DFT results

According to transition-state theory on optB88-vdW//r2SCAN+rVV10, the reaction Hf(NMe2)4 → C8H23HfN4* + H* (by C-H scission; Hf(NMe2)4 = tetrakis(dimethylamido)hafnium) at a full inhibitor layer of butyl(dimethylamino)dimethylsilane (bound by SiMe2(nBu)(NMe2) → SiC8H20N* + ½ H2; 2.0 per nm²), less one molecule per cell, on clean (110) surface of tungsten (surface cell area 1.48 nm², p = 10 Pa) (remark: not checked against measurements; other bonds change too; with estimated vibrations) has a log10(k_−1/s⁻¹) for the reverse step at 250 °C of 0.2.
According to ωB97M-V//r2SCAN+rVV10, the reaction AlI* + F* + HI(g) → AlI2* + HF(g) at a top Al atom (originally bonded to 5 F) on amorphous AlF3 (1.39 nm² cell) (remark: not checked against measurements; one site of one small amorphous model) has a ligand uptake energy (negative = exothermic) of 0.62 eV.
At the LAK on r2SCAN geometries level, an O atom (bonded to 4 Zn; to 1 In and 3 Zn without the defect; 2.85 Å from the defect) at interstitial H (charge -1; as a hydroxyl; nearest metals Zn at 2.4 Å, Zn at 2.6 Å, Zn at 2.7 Å, Zn at 2.7 Å and Zn at 2.9 Å) in indium zinc oxide (amorphous, 1 In per 1 Zn) (remark: such values missed their lab check; a learned potential made the glass; it may ionize in a larger cell; metals trap two of the electrons, and in HSE06 such forms are almost never as stable as charge +1; includes a lasting rearrangement of the glass) shows a nuclear quadrupole coupling constant C_Q of ¹⁷O of 1.82 MHz.
According to HSE06 (relaxed in HSE06), F_O in low-density a-InGaZnO4 (4.75 g/cm³) (on the site of the oxygen atom that had bonds of 1.83, 2.00 and 2.06 Å to Ga, Zn and In, EF at the bottom of the conduction band, with respect to ½F2 and ½O2) (remark: a learned potential made the glass; not checked against measurements; one site in one model; includes a lasting rearrangement of the glass) has a defect formation energy, q = -1 of -0.16 eV.
According to detailed balance with unit sticking on optB88-vdW//rev-vdW-DF2, chlorine adatom on the (100) face of TiN with both nitrogen and titanium in the terminating layer (remark: the same calculation in rev-vdW-DF2 missed its lab check on binding energies) has a common logarithm of the desorption rate coefficient k_des in s⁻¹ at 200 °C of -28.2, a common logarithm of the desorption rate coefficient k_des in s⁻¹ at 300 °C of -20.9 and a common logarithm of the desorption rate coefficient k_des in s⁻¹ at 400 °C of -15.7.
At the LC-ωPBE-D3(BJ)/SMD//B3LYP-D4 level, the aqueous reaction H2O + [BF(OH)3]⁻ → HF + [B(OH)4]⁻ (undissociated molecules at 1 mol/L in pure water, no explicit solvent) (remark: ωB97M-V favors borates' fluorination far too much, to judge by measurements; the continuum hydrates HF too weakly) shows a ΔrG(25 °C) of 56.6 kJ/mol.
At the DFT-r2SCAN level, hafnium dioxide (HfO2) (P21/c, #14) (baddeleyite cell with a < b < c and monoclinic angle 100°, strained equibiaxially in tension in (001), out-of-plane dimension free to relax) shows an average in-plane true stress at 6% biaxial strain of 19.9 GPa.
At the RPBE//r2SCAN+rVV10 level, the reaction OH(surface) + 1/2 F2(g) → F(surface) + 1/2 O2(g) + 1/2 H2(g) on α-cristobalite SiO2(101) carrying 4.9 Q3 silanols per nm², with 3.7 OH per nm² exchanged for F (lateral cell area of 1.63 nm²) (remark: not checked against measurements) shows a mean ΔE_rxn from zero up to this coverage of -0.75 eV.
At the PBE0-D3(BJ)//ωB97X-D3(BJ) level, the gas-phase dissociation PdCp(OH) → Pd(OH) + Cp (remark: not checked against measurements; a ground state's spin is unsure) shows a bond dissociation energy at 0 K of 2.27 eV.
According to r2SCAN-D4/SMD//B3LYP-D4 with 12 explicit outer waters, the reaction of [Zn(H2O)6]²⁺ with C2H2N3⁻ in water to give [Zn(C2H2N3)(H2O)5]⁺ and H2O (ligand, in any protonation state: 1,2,3-triazole) (remark: the same calculation in ωB97M-V/SMD missed its lab check; the method's mean absolute error on like measurements is 1.9 log units) has a binding constant expressed as log10 K at 25 °C of 5.1.
At the HSE06 on r2SCAN+rVV10 geometries level, a vacuum-separated Hf0.5Zr0.5O2 (100) slab containing 6 cation layers and constructed from the monoclinic structure (space group P21/c) (alternating planes of hafnium and zirconium, subjected to a biaxial strain of -3%, pristine surfaces) (remark: this method missed its lab check; the k-mesh can miss a band edge) shows an E_vac − E_VBM(bulk) averaged over both surfaces of 8.48 eV.
At the DFT-HSE06 level, substitutional defect Ti_Se in an unsupported 1T-PtSe2 sheet one monolayer thick (remark: the same atoms are lower as another defect; such sites, shapes and spins missed their lab check) shows a total spin moment, charge state +1 of 1 μB, a shortest Ti–Pt interatomic distance at charge +1 of 2.38 Å, a Bader charge on Ti (q = +1) of 1.60 e, a total spin moment, charge state 0 of 0.0 μB, a shortest Ti–Pt interatomic distance at charge 0 of 2.40 Å and a Bader charge on Ti (q = 0) of 1.57 e.
According to r2SCAN+rVV10, a vacancy of Mo beside O on S's site in free-standing monolayer 2H-MoS2 (remark: such values missed their lab check) has a transition level ε(+1/0) measured from the VBM of -0.08 eV, a donor ionization energy (+1/0) of 1.85 eV, a (+1/0) transition level referenced to vacuum of -6.24 eV, an acceptor ionization energy (0/-1) of 0.96 eV, a transition level ε(0/-1) measured down from the CBM of 0.80 eV and a (0/-1) transition level referenced to vacuum of -5.20 eV.
At the LAK ΔSCF on r2SCAN geometries level, an O atom (bonded to 1 Si at 1.62 Å and 2 Pt at 2.15 to 2.23 Å; 1.7 Å into the amorphous SiO2 from the electrode's outer plane) in a stack of SiO2 (amorphous) between the (111) faces of two platinum electrodes (remark: atoms' shifts narrowly missed their lab check; one small model of the interface; the stack has a lower, rebuilt form; the shift's zero is unsure by a few tenths of an eV) shows an oxygen 1s binding energy minus its average over the amorphous SiO2 region 3 to 5.5 Å away from the metal of -2.39 eV.
According to HSE06 ΔSCF on r2SCAN+rVV10 geometries, a Cl atom (in Cl3Zr; bonded to Zr; one of 3 alike) of reacted ZrCl4 (split into Cl3FZr (with F from the slab, on F) and Cl (on Si)) on Si(100)-(2×1) with the dangling bond of every dimer atom saturated by one F (adsorbed at a surface density of 0.85 × 10¹⁴ per cm²) (remark: its lab check passed, but had no case like this; other products may be lower) has a BE(Cl 2p3/2) relative to E_vac of the surface prior to adsorption (single-line experimental calibration) of 204.70 eV.
At the r2SCAN+rVV10 level, layered hexagonal (held flat) Zn0.67Mg0.33O with Na on 4.17% of the cation sites and compensating vacancies on 2.08% of the O sites (stress-free, one quasi-random Zn30Mg16Na2O47 cell) (remark: not checked against measurements) shows an a-axis lattice parameter of 3.461 Å and a lattice constant c of 4.322 Å.
According to ωB97X-D3(BJ), gaseous HCO⁺ (singlet, cation of: formyl radical) has a Hirshfeld charge of the carbon atom of 0.58 e, a Hirshfeld charge of the oxygen atom of 0.15 e and a Hirshfeld charge of the hydrogen atom of 0.27 e.
At the RPBE//rev-vdW-DF2 level, (CH3)3CN(ads) → CH3C(CH2)(CH3)N(ads) + H(ads) on Si-terminated tetragonal MoSi2(112) (remark: not checked against measurements; the surface itself rearranges) shows a reaction energy with each species adsorbed separately of -0.38 eV.
According to r2SCAN ΔSCF on r2SCAN+rVV10 geometries, a surface O atom (bonded to 3 Ir, and to Ti of the adsorbate; 0.1 Å above the adsorbate-free surface's top heavy atom) beside intact adsorbed Ti(NMe2)4 on Ir(111), with a quarter layer of O in fcc hollows (2×2) (coverage 0.98 per nm²) (remark: its lab check passed, but had no case like this; partly dissociated, with a bond stretched by over 18%) has an O 1s binding energy (referenced to the Fermi level, calibrated to one measured line) of 530.48 eV.
According to r2SCAN+rVV10, Si-doped wurtzite Al0.75Sc0.25N with Si on 6.25% of cation sites and charge-compensating vacancies on 2.08% of cation sites ((0001) film, in-plane biaxial strain +1%, a single quasi-random Al32Sc12Si3N48 configuration) has an average Bader charge of Al of 2.49 e, an average Bader charge of Sc of 1.90 e, an average Bader charge of Si of 3.13 e and an average Bader charge of N of -2.33 e.
At the DFT-HSE06 level, t-ZrO2 (space group P42/nmc) with 12.5% Ge placed in adjacent cation planes in turn, the planes perpendicular to b of the polar phase (variable-cell relaxation to zero stress, Zr28Ge4O64 supercell) (remark: not checked against measurements) shows an average ion-clamped dielectric constant ε∞ of 4.65.
At the rev-vdW-DF2 level, SiF2* → SiF* + F* on Ru(0001) shows a d(F–Si) at the transition state for the bond being cleaved of 2.48 Å, an imaginary frequency of the transition state (magnitude, rigid slab) of 191 cm⁻¹, a net charge on the adsorbate at the saddle point (Bader partitioning) of -0.10 e and a ZPVE correction to the forward barrier height of -0.03 eV.
At the DFT-r2SCAN level, F on O's site in amorphous Ga2O3 (charge -1, as a fluoride ion, with two electrons trapped near it, with F bonded to Ga at 1.88 Å, Ga at 2.21 Å, Ga at 2.29 Å) (remark: a learned potential made the glass; the ion has left its site, so it's more like an interstitial near a neutral vacancy) shows a harmonic frequency of the defect's highest localized mode with the host clamped of 487 cm⁻¹ and a Bader charge q_Bader of that F of -0.82 e.
At the CCSD(T)//ωB97X-D3(BJ) level, the gas-phase dissociative electron attachment e⁻ + InH3(OMe2) → InH3⁻ + Me2O (remark: not checked against measurements) shows a thermodynamic threshold (T = 0 K) of 0.06 eV.